## FeCoPtNi (space group Pmmm), copper dopant on a cobalt site, 25% Cu
DFT-PBEsol results
lattice constant a: 3.602 Å
lattice constant b: 3.630 Å
lattice constant c: 3.667 Å
mean distance from the doped site to its 12 nearest neighbours: 2.588 Å
change in volume per atom: 0.627 %

## AlGa3PAs3 (space group Pm)
DFT (LDA) results
lattice constant a: 6.817 Å
lattice constant b: 3.935 Å
lattice constant c: 6.819 Å
density: 4.735 g/cm³
mean distance to the nearest neighbour: 2.390 Å
mean distance from Al to its 4 nearest neighbours: 2.413 Å

## Sc3AlN4 (space group C2/m)
DFT-PBEsol results
lattice constant a: 10.24 Å
lattice constant b: 3.093 Å
lattice constant c: 5.374 Å

## YAlO3 (space group Imma), lanthanum dopant on an yttrium site, 1 in 8
DFT-r2SCAN results
lattice constant a: 5.224 Å
lattice constant b: 7.428 Å
lattice constant c: 5.264 Å
mean distance from the doped site to its 5 nearest neighbours: 2.433 Å
change in volume per atom: 1.062 %